First-principles data

Q: What does r2SCAN+rVV10 give for the band of the rock of GeH3 bonded to Ge (4 modes per cell) at the reacting site after the step Ge2H6(g) → GeH3* + GeH3* (at the two atoms of one dimer (bare Ge and bare Ge)) on otherwise H-terminated Ge(001)-2×1 (2.6 nm² supercell) (remark: the product may have lower forms)?
A: The lowest harmonic frequency in the band is 443 cm-1 and the highest harmonic frequency in the band is 456 cm-1.

Q: What does DFT (r2SCAN) give for the (Nb(Hf)–Ba(Hf)) defect complex in monoclinic HfO₂ (P2₁/c, #14) (q = -1) (remark: such values missed their lab check, which had only other elements)?
A: The ΔEB(Hf 4f) w.r.t. perfect bulk (initial-state approx., 1 atom, 3.7 Å from defect center) is -0.43 eV and the ΔEB(Hf 4f) w.r.t. perfect bulk (initial-state approx., 1 atom, 4.4 Å from defect center) is -0.08 eV.

Q: What does transition-state theory with Eckart tunneling on PBE0-D3(BJ)//ωB97X-D3(BJ) give for the gas-phase insertion pathway from SiHCl₃ + GeH₂ to GeH₃SiCl₃ (remark: the same calculation in ωB97M-V missed its lab check on rates; a lower saddle may exist; overstated, as the saddle lies below the reactants; may be far slower at low pressure)?
A: The log10 of the bimolecular rate constant in cm³/(molecule·s) at 100 °C (high-pressure limit) is -10.1, the log10 of the bimolecular rate constant in cm³/(molecule·s) at 200 °C (high-pressure limit) is -10.8, the log10 of the bimolecular rate constant in cm³/(molecule·s) at 300 °C (high-pressure limit) is -11.3 and the log10 of the bimolecular rate constant in cm³/(molecule·s) at 400 °C (high-pressure limit) is -11.6.

Q: What does ωB97X-D3(BJ) give for the product complex of the gas-phase silylation NbCp(CO)4 + SiH4 → Nb(SiH3)(CO)4 + CpH (in the singlet electronic state)?
A: The scissile Nb–C bond distance is 2.31 Å, the Mayer bond order of the Nb–C bond broken in the reaction is 2.21, the scissile H–Si bond distance is 4.55 Å, the Mayer bond order of the H–Si bond broken in the reaction is 0.00, the Nb-Si bond distance (bond that forms during the reaction) is 2.65 Å and the Nb-Si Mayer bond order (bond formed by the reaction) is 0.82.

Task: estimate the TASK result for a substitutional Sb at the Si dangling-bond site (three N neighbours) near the interface between Si₃N₄ and the polar faces of Al₀.₂₅Ga₀.₇₅N (a-Si₃N₄/Al₀.₂₅Ga₀.₇₅N(0001̄) N-face, interface 2, 5.1 Å into the a-Si₃N₄) (remark: one site in one model; its depth differs with its charge; the same calculation in HSE06 missed its lab check).
Answer: energy of the 0/-1 transition level relative to the valence-band edge of Al₀.₂₅Ga₀.₇₅N 2.57 eV

Q: What does optB88-vdW on rev-vdW-DF2 geometries give for an ordered monolayer of the alcohol C8H18O (R-OH → RO* + ½ H2, R = octyl) on bare NiAl(110) surface (3.46 molecules per square nanometre, with 2 in the computational cell) (remark: not checked against measurements; noisy by about 0.05 eV)?
A: The substrate workfunction (WF) before SAM deposition is 4.88 eV.

Task: estimate the r2SCAN on HSE06 geometries result for Fe on Ga's site next to interstitial Be in wurtzite GaN (P63mc) (charge +1, spin 2, about Cs symmetry, nucleus: Ga with 4 N at 1.92 to 1.96 Å, 3.15 Å from the atom with the most spin, mean of 2 alike).
Answer: ⁶⁹Ga nuclear quadrupole coupling eQV_zz/h 6.69 MHz and integrated spin magnetization in the atom's Voronoi volume 0.010 electrons

Q: What does r2SCAN+rVV10 give for the W/o-HfO₂/W stack in short circuit ((001)-oriented Pca2_1 film, (110)-oriented metal) (8 cation planes thick, bcc W strained to fit the film, abrupt single-domain model, polarization counted from cubic fluorite, with 1 O removed for each outermost cation at its top interface) (remark: not checked against measurements; such voltages were far off in lab checks, mostly with the wrong sign)?
A: The built-in potential Vbi (n-type Schottky barrier at the top electrode minus that at the bottom, at D = 0) is -0.83 V.

Task: estimate the RPBE + harmonic transition-state theory on rescaled r2SCAN geometries and vibrations result for F diffusing interstitially in WN (Pm3̄m, #221) (host N pushed off its site and replaced by F in the relaxed initial state) (remark: not checked against measurements; the lowest interstitial has a host atom off its site, which may take a high barrier to reach; in the undisturbed crystal it would dissolve less, bind to vacancies much more strongly and perhaps move faster; a lower path may have been missed; most of the impurity would be trapped at vacancies, so a measured diffusivity would be lower; reaching this path from the most stable site may cost more).
Answer: log₁₀[D(100 °C)/(m² s⁻¹)] -64.1, log₁₀[D(400 °C)/(m² s⁻¹)] -38.5, log₁₀[D(800 °C)/(m² s⁻¹)] -26.6 and base-10 logarithm of the Arrhenius prefactor for diffusion in m²/s at 400 °C -6.6

Q: What does r2SCAN with HSE06 band edges give for a C(Mg) center in MgZn₃Se₄ (P4̄3m, #215) (alloy with ordered site occupancies) (remark: a charge may not be stable)?
A: The 0–0 transition energy for hole capture starting from charge state 0 is 1.38 eV.

Q: What does RPBE on rescaled r2SCAN geometries give for one additional B atom incorporated in an amorphous Ta₄N₅ matrix (in one cell, at the highest saddle of the easiest endless path, with nearby atoms N 1.44, N 1.55, Ta 2.41, Ta 2.47, Ta 2.71 Å away, without zero-point energy) (remark: not checked against measurements; a most stable site has a host atom moved to another place, and a lower one may have been missed; for H in metallic glasses such barriers are mostly above the measured ones; a learned potential made the glass)?
A: The diffusion activation energy ED is 2.40 eV.

Q: What does LAK on r2SCAN geometries give for a Zn atom (bonded to 4 O; 3.90 Å from the defect) at an O vacancy holding one H (charge -1; as H on metal; the missing O was bonded to 4 Zn; nearest metals Zn at 1.8 Å, Zn at 1.9 Å, Zn at 2.1 Å, Zn at 2.1 Å and Ga at 3.5 Å) in amorphous oxide with a metal composition of In:Ga:Zn = 5:1:6 (remark: such values missed their lab check; a learned potential made the glass; it may ionize in a larger cell; metals trap two of the electrons, and in HSE06 such forms are almost never as stable as charge +1)?
A: The ⁶⁷Zn NMR quadrupolar coupling parameter C_Q is 26.8 MHz.

Q: What does DFT (PBEsol) give for Y migration by the vacancy mechanism in zinc-blende InP (F-43m) (path: the lowest for long-range travel, on In's site, paired with a vacancy of In, charge -3) (remark: a rival form or path lies close; the same calculation in r2SCAN missed its lab check)?
A: The ΔP_min, lowest principal value of the transition-state elastic dipole tensor less the orientational average of the ground-state one (P > 0 for expansion) is -5.4 eV, the intermediate principal value of the saddle-point elastic dipole tensor relative to the orientation-averaged ground state (positive = expansive) is 1.7 eV and the largest principal value of the saddle-point elastic dipole tensor relative to the orientationally averaged ground-state dipole tensor (positive for lattice expansion) is 3.5 eV.

Task: estimate the r2SCAN+rVV10 result for polar Pca2₁ Hf₀.₅Zr₀.₅O₂ containing Ba on 3.12% of cation sites together with compensating O-site vacancies on 1.56% of O sites ((001) thin film under +3% biaxial strain, one quasirandom Zr₁₆Hf₁₅BaO₆₃ supercell).
Answer: CN_eff(Ba) 7.0 and mean bond distance of Hf to its bonded neighbours 2.133 Å

Task: estimate the DFT (PBEsol) result for the band of the O-H stretch of OH bonded to Ga (the lower in wavenumber of 2 such; one mode per cell) at the reacting site after the step O-H* + SiMe3(NMe2) → O-SiMe3* + HNMe2 on GaAs(110) with 1 ML OH atop surface Ga and 1 ML H atop surface As (one per site) (1.4 nm² supercell) (remark: not checked against measurements; the product may have lower forms).
Answer: surface-normal component of the infrared intensity per cell 4.5 km/mol

Task: estimate the TASK on r2SCAN geometries result for hexagonal GaN (P63mc) with P substituting for 2.78% of the N atoms (1.2×10²¹ cm⁻³) (periodic charge-neutral doping, pristine r2SCAN lattice constants, SOC not included) (remark: not checked against measurements).
Answer: ΔEV on doping (host-core aligned) 0.332 eV, remaining spectral weight at the top of the valence band 53 %, P contribution to the valence band maximum 18 %, conduction-band shift ΔEc relative to the undoped crystal, aligned at the host cores 0.076 eV, spectral weight retained by the conduction band edge 96 % and proportion of the CBM wavefunction residing on P 0.9 %